DFT results

the aqueous cleavage of the Si-O bond of SiF3-OB(OH)3⁻ (a cluster model of borosilicate glass) by water (3 additional explicit water molecules, pure water, associative mechanism) was studied in ωB97M-V/SMD//B3LYP-D4 (remark: this method missed its lab check), where its ΔGRC relative to isolated reactants (T = 25 °C) equals 10.7 kJ mol⁻¹, its G_rel of the 1st TS (forming Si–O bond, 25 °C, zero at separated reactants) equals 26.4 kJ mol⁻¹, its Gibbs free energy of the first intermediate (adduct) relative to the separated reactants at 25 °C equals 20.7 kJ mol⁻¹, its ΔG(separated reactants → adduct Int2) at 25 °C equals -3.0 kJ mol⁻¹, its ΔG(separated reactants → H-transfer TS3) at 25 °C equals 20.4 kJ mol⁻¹ and its Int3 adduct free energy vs. free reactants (25 °C) equals 6.5 kJ mol⁻¹. Within PBE0-D3(BJ)/SMD//B3LYP-D4, the aqueous oxidation of the Si-H bond of Si(SiH3)(PH2)(OH)-H (a cluster model of silicon with phosphorus) by HO2⁻ (3 additional explicit water molecules, 1 M etchant, stepwise oxidation) (remark: this method missed its lab check) is found to have a ΔGRC relative to isolated reactants (T = 25 °C) of -12.9 kJ mol⁻¹, a G_rel of the 1st TS (forming Si–O bond, 25 °C, zero at separated reactants) of 20.2 kJ mol⁻¹, a free energy of the adduct intermediate relative to the isolated reactants at 25 °C of -3.0 kJ mol⁻¹, a TS2 free energy relative to the sum of the isolated reactants (H-O forms as Si-H and O-O break with H transfer, T = 25 °C) of 34.0 kJ mol⁻¹ and a Gibbs free energy of the product complex relative to the separated reactants at 25 °C of -452.4 kJ mol⁻¹. Within r2SCAN-D4/SMD//B3LYP-D4, the aqueous cleavage of the Si-N bond of SiF3-N(SiH3)2 (a cluster model of silicon nitride) by HO2⁻ (keeping its O-O bond) (3 further explicit waters, etchant at 1 mol/L, associative path) (remark: this method missed its lab check) is found to have a ΔGRC relative to isolated reactants (T = 25 °C) of 21.6 kJ mol⁻¹, a Gibbs free energy of the first intermediate (adduct) relative to the separated reactants at 25 °C of -58.6 kJ mol⁻¹, a ΔG_TS2 relative to the free reactants (Si-O bond forming, T = 25 °C) of -26.7 kJ mol⁻¹, a ΔG(separated reactants → adduct Int2) at 25 °C of -32.4 kJ mol⁻¹, a ΔG(separated reactants → TS3) at 25 °C with 4 H transfers in TS3 of -9.7 kJ mol⁻¹ and an Int3 adduct free energy vs. free reactants (25 °C) of -48.8 kJ mol⁻¹. the aqueous cleavage of the Si-C bond of Si(CH3)2(OH)-CH3 (a cluster model of a low-k organosilicate) by F⁻ (3 further explicit waters, etchant at 1 mol/L, direct path with no adduct) was studied in ωB97M-V/C-PCM//B3LYP-D4 (remark: this method missed its lab check), where its ΔGRC relative to isolated reactants (T = 25 °C) equals 25.9 kJ mol⁻¹, its Gibbs energy of the transition state relative to the separated reactants (Si-F forms, Si-C breaks and H transfer, 25 °C) equals 167.1 kJ/mol and its Gibbs free energy of the product complex relative to the separated reactants at 25 °C equals -59.5 kJ mol⁻¹. Si–Si bond cleavage by aqueous HF₂⁻ at the (100)-like SiF₂-Si edge site of the H-terminated Si10 cage cluster (3 additional explicit water molecules, 1 M etchant, associative mechanism) was studied in r2SCAN-D4/SMD//B3LYP-D4 (remark: this method missed its lab check), where its ΔGRC relative to isolated reactants (T = 25 °C) equals 23.0 kJ mol⁻¹, its G_rel of the 1st TS (forming Si–F bond, 25 °C, zero at separated reactants) equals 26.7 kJ mol⁻¹, its Gibbs free energy of the first intermediate (adduct) relative to the separated reactants at 25 °C equals 0.8 kJ mol⁻¹, its G(INT2) − G(separated reactants) at 25 °C (bond broken, new group on the center) equals 34.5 kJ mol⁻¹, its ΔG(separated reactants → H-transfer TS3) at 25 °C equals 29.0 kJ mol⁻¹ and its Gibbs free energy of the product complex relative to the separated reactants at 25 °C equals -114.2 kJ mol⁻¹. the aqueous oxidation of the Si-B bond of SiH2(OH)-BH3⁻ (a cluster model of boron-doped silicon) by peracetic acid (concerted oxidation with 3 additional explicit waters, etchant concentration 1 mol L⁻¹) was studied in LC-ωPBE-D3(BJ)/SMD//B3LYP-D4 (remark: this method missed its lab check), where its ΔGRC relative to isolated reactants (T = 25 °C) equals 20.2 kJ mol⁻¹, its Gibbs free energy of the transition state (Si–O and B–O formation, Si–B and O–O cleavage) relative to the separated reactants at 25 °C equals 130.2 kJ mol⁻¹ and its Gibbs free energy of the product complex relative to the separated reactants at 25 °C equals -473.2 kJ mol⁻¹. Within LC-ωPBE-D3(BJ)/SMD//B3LYP-D4, silicon oxidation by aqueous HOCl in the cluster approximation (Si-Si bond of SiH(SiH₃)₂-SiH₃) (concerted oxidation with 3 additional explicit waters, etchant concentration 1 mol L⁻¹) (remark: this method missed its lab check) is found to have a ΔGRC relative to isolated reactants (T = 25 °C) of 27.9 kJ mol⁻¹, a Gibbs energy of the transition state relative to the separated reactants (2 Si-O bonds form, Si-Si breaks and O-Cl breaks, 25 °C) of 123.7 kJ/mol and a Gibbs free energy of the product complex relative to the separated reactants at 25 °C of -374.6 kJ mol⁻¹. the aqueous cleavage of the Si-O bond of Si(OSiH3)F2-OSiH3 (a cluster model of SiO2) by NH3 (3 further explicit waters, etchant at 1 mol/L, associative path) was studied in LC-ωPBE-D3(BJ)/SMD//B3LYP-D4 (remark: this method missed its lab check), where its ΔGRC relative to isolated reactants (T = 25 °C) equals 34.2 kJ mol⁻¹, its G_rel of the 1st TS (forming Si–N bond, 25 °C, zero at separated reactants) equals 49.4 kJ mol⁻¹, its Gibbs free energy of the first intermediate (adduct) relative to the separated reactants at 25 °C equals 14.0 kJ mol⁻¹, its ΔG_TS2 relative to the free reactants (Si-O bond forming, T = 25 °C) equals 38.9 kJ mol⁻¹, its ΔG(separated reactants → adduct Int2) at 25 °C equals 19.4 kJ mol⁻¹ and its ΔG(separated reactants → TS3) at 25 °C with 3 H transfers in TS3 equals 43.3 kJ mol⁻¹. Within r2SCAN-D4/SMD//B3LYP-D4, aqueous hydrolysis of the silicon–nitrogen bond by H2O in silicon nitride modeled as the Si(NH₂)(OH)₂-NHSiH₃ cluster (3 additional explicit water molecules, pure water, associative mechanism) (remark: this method missed its lab check) is found to have a ΔGRC relative to isolated reactants (T = 25 °C) of 8.1 kJ mol⁻¹, a G_rel of the 1st TS (Si–O formation with 2-fold H transfer, 25 °C, separated reactants as reference) of 33.8 kJ mol⁻¹, a Gibbs free energy of the first intermediate (adduct) relative to the separated reactants at 25 °C of -15.4 kJ mol⁻¹, a relative Gibbs energy of TS2 (hydrogen transfer, 25 °C, separated reactants as zero) of 13.0 kJ mol⁻¹, a ΔG(separated reactants → adduct Int2) at 25 °C of 14.9 kJ mol⁻¹ and an Int3 adduct free energy vs. free reactants (25 °C) of 6.1 kJ mol⁻¹. the H₃PO₄-induced splitting of the Si–N bond in a water-solvated silicon nitride cluster (Si(NH₂)₂(OH)-NHSiH₃) (3 additional explicit water molecules, 1 M etchant, associative mechanism) was studied in ωB97M-V/SMD//B3LYP-D4 (remark: this method missed its lab check), where its ΔGRC relative to isolated reactants (T = 25 °C) equals -12.8 kJ mol⁻¹, its G_rel of the 1st TS (Si–O formation with 3-fold H transfer, 25 °C, separated reactants as reference) equals 9.0 kJ mol⁻¹, its Gibbs free energy of the first intermediate (adduct) relative to the separated reactants at 25 °C equals -39.3 kJ mol⁻¹, its relative Gibbs energy of TS2 (hydrogen transfer, 25 °C, separated reactants as zero) equals -1.3 kJ mol⁻¹, its ΔG(separated reactants → adduct Int2) at 25 °C equals -42.9 kJ mol⁻¹ and its ΔG(separated reactants → Si-N cleavage TS3) at 25 °C equals -25.0 kJ mol⁻¹. Within ωB97M-V/SMD//B3LYP-D4, Si-O bond breaking by H2O in the water-solvated Si(OH)₃-OSiF₃ cluster model of SiO₂ (3 additional explicit water molecules, pure water, associative mechanism) (remark: this method missed its lab check) is found to have a ΔGRC relative to isolated reactants (T = 25 °C) of 7.9 kJ mol⁻¹, a G_rel of the 1st TS (forming Si–O bond, 25 °C, zero at separated reactants) of 40.3 kJ mol⁻¹, a Gibbs free energy of the first intermediate (adduct) relative to the separated reactants at 25 °C of 29.5 kJ mol⁻¹, a ΔG(separated reactants → adduct Int2) at 25 °C of 52.9 kJ mol⁻¹, a ΔG(separated reactants → Si-O cleavage TS3) at 25 °C of 73.5 kJ mol⁻¹ and a Gibbs free energy of the product complex relative to the separated reactants at 25 °C of 23.0 kJ mol⁻¹. Within LC-ωPBE-D3(BJ)/SMD//B3LYP-D4, the scission of the Si-N bond of SiF₃-NH₂ (a Si3N4 model cluster) by OH⁻ in aqueous solution (3 additional explicit water molecules, 1 M etchant, associative mechanism) (remark: this method missed its lab check) is found to have a ΔGRC relative to isolated reactants (T = 25 °C) of 38.0 kJ mol⁻¹, a G_rel of the 1st TS (forming Si–O bond, 25 °C, zero at separated reactants) of 45.9 kJ mol⁻¹, a Gibbs free energy of the first intermediate (adduct) relative to the separated reactants at 25 °C of 13.1 kJ mol⁻¹, a ΔG(separated reactants → adduct Int2) at 25 °C of -62.5 kJ mol⁻¹, a ΔG(separated reactants → H-transfer TS3) at 25 °C of -27.4 kJ mol⁻¹ and an Int3 adduct free energy vs. free reactants (25 °C) of -43.3 kJ mol⁻¹.